NaBeP (space group P-6m2); AM05 (remark: doubtful); reciprocal of the direction-averaged inverse hole effective mass: 0.603 m₀
InBPSb (space group R3m); vdW-DF3-opt1; E_f: 0.13 eV atom⁻¹
LuMoO4Cl (space group P-1), +1% biaxial strain in the (001) plane; GGA-PBEsol (remark: without LO-TO splitting); highest optical phonon frequency at Γ: 946 cm⁻¹
MgCa2NSb (space group P4/mmm, no. 123); PET-OMat-S (machine-learned potential); atomic volume: 21.0 Å3/atom
ordered NbAs0.25P0.75 (space group Pmm2, no. 25); GGA-PBEsol; E_f: -1.01 eV atom⁻¹
GaPt2Mg4Si (space group P-6m2, no. 187); HISS; calculated band gap Eg: 0.00 eV
As2Se3 (space group C2/m, no. 12), uniaxial strain ε = -1.5% along [010]; rev-vdW-DF2; calculated band gap Eg: 0.57 eV [experimental value: unstrained As2Se3 (amorphous): optical gap 1.76 eV (Tauc plot)]
ordered Sc0.25Ga0.25Al0.5N (space group Cmmm, no. 65), uniaxial strain ε = +0.75% along [100]; GLLB-SC; calculated lowest direct bandgap: 4.195 eV
ordered Hf3Ta0.5Nb0.5Al2 (space group C2/m, no. 12); HSEsol; atomic volume: 18.7 Å3/atom
stannite ZnCu2GeS4 (space group I-42m, no. 121); PET-MAD-S 1.6 (machine-learned potential); atomic volume: 18.6 Å3/atom
Cu3VS3Se (space group R3m); GGA-PBEsol (remark: without LO-TO splitting); highest optical phonon frequency at Γ: 444 cm⁻¹
Ca3At2I4 (space group P-1, no. 2); r2SCAN+D3(BJ); atomic volume: 41.5 Å3/atom